## AgAu2Fe4 in Cmmm
PET-OMat-S (machine-learned potential) results
remark: without LO-TO splitting
highest Γ-point phonon frequency: 233 cm^-1

## NiMo2Ti in R-3m
RPA@r²SCAN results
formation enthalpy: 0.27 eV/atom

## Nb5Cr in Cmmm
HSE06 results
remark: doubtful: it includes the strain energy of another functional's geometry
formation enthalpy: 0.23 eV/atom

## C8H2Cl4O4 in C2/m, at a pressure of 1.5 GPa
r²SCAN+D3(BJ) results
volume per atom: 12.9 Å^3/atom

## H4CrNBr3 in P63
PBEsol+DMFT results
maximum long-time d-shell magnetic moment in the paramagnetic phase: 3.939 μB
maximum equal-time d-shell moment: 3.993 μB

## ordered In2.5Ga0.5Te4 in I-4, uniaxial [001] strain of +1.5%
r2SCAN results
⟨ε⊥⟩: -0.467 %

## MnFe6Al5 in Cmmm, -3% biaxial strain in the (001) plane, other dimensions held
PBEsol+DMFT results
computed band gap Eg: 0.00 eV

## PdTiSi in P4/nmm
TPSS results
density of states within about 0.2 eV of the Fermi energy: 0.821 states/eV per atom

## CoCuRu in Pmm2
PET-OMat-S (machine-learned potential) results
volume per atom: 12.3 Å^3/atom

## InBi in P4/nmm, +1.6% biaxial strain in the (110) plane
mBEEF results
remark: doubtful: the k-mesh, or the interpolation on it, may be too coarse
density of states within about 0.2 eV of the Fermi energy: 0.235 states/eV per atom
mean carrier speed at the Fermi energy: 6.088 10⁵ m/s

## Sn2Ge3Se2Te3 in Imm2
r2SCAN results
volume per atom: 28.3 Å^3/atom

## Sc3O4Br in P4/mmm, in the unit cell of Lu3O4Br
HSE06 results
computed smallest direct gap: 3.567 eV
elastic tensor component C11: 173.3 GPa
elastic tensor component C12: 61.41 GPa
elastic tensor component C13: -4.96 GPa
elastic tensor component C33: 64.92 GPa
elastic tensor component C44: -83.17 GPa

## ZnPb3Se4 in P-43m
HSE06 results
computed band gap Eg: 0.49 eV

## Sn5SSe4 in C2/m, at 3 GPa
r2SCAN results
R(589 nm): 60.58 %
589 nm refractive index: 4.819
absorption index k at 589 nm: 3.877
193 nm refractive index: 0.930
absorption index k at 193 nm: 1.688

## Dy4SiSe3 in I4/mmm
HSE06 results
total magnetic moment per atom: 2.35 μB per atom

## WNb4Se10 in R3m, ε_biax = +3% in the (0001) plane, all other strains zero
r²SCAN+rVV10 results
mean nearest-neighbour distance: 2.612 Å
smallest first-neighbour distance of tungsten: 2.585 Å
first-shell W bond distance (max.): 2.587 Å

## WY2 in I4/mmm
HSE06 results
computed band gap Eg: 0.00 eV

## ScTaZn4 in P63mc
PET-OMAD-S (machine-learned potential) results
formation enthalpy: -0.16 eV/atom

## CrPtF6 in P-31c
r²SCAN+rVV10 results
remark: doubtful: it includes the strain energy of another functional's geometry
formation enthalpy: -2.16 eV/atom

## cubic perovskite lithium tantalate
B3LYP results
Poisson's ratio (Voigt–Reuss–Hill average): 0.274
longitudinal wave velocity of the polycrystalline aggregate: 7.479 km s⁻¹
S-wave velocity of the polycrystalline material: 4.173 km s⁻¹
Debye temperature from elastic constants: 598.9 K
measured: LiTaO3 (R3c): longitudinal speed of sound 6.16 km/s, Debye temperature 452 K (single crystal, diffraction); LiTaO3 (trigonal, R3c): Poisson's ratio 0.207 (298 K, Hill average of single-crystal elastic constants), transverse speed of sound 3.514 km/s (298 K, Hill average of measured adiabatic single-crystal elastic constants)

## Hf4Fe3Zn in P4/mmm
r2SCAN results
Voigt–Reuss–Hill shear modulus: 88.76 GPa
Hill Young's modulus EH: 225.6 GPa
elastic tensor component C11: 312.7 GPa
elastic tensor component C12: 86.12 GPa
elastic tensor component C13: 104.5 GPa
elastic tensor component C33: 264.8 GPa

## BiNa2SbO4 in C2
LDA results
directionally averaged hole effective mass (harmonic mean): 0.789 m_0

## HfCs2Br5I in I4mm, -2% (110) biaxial strain
HSE06 results
computed smallest direct gap: 3.788 eV
directionally averaged hole effective mass (harmonic mean): 0.941 m_0
E_strained − E_unstrained: 1.584 meV/atom
half-trace of the in-plane stress tensor (compression negative): -0.310 GPa

## Sn3Ge2Pb7 in P3m1
HSE06 results
density of states within about 0.4 eV of the Fermi energy: 0.173 states/eV per atom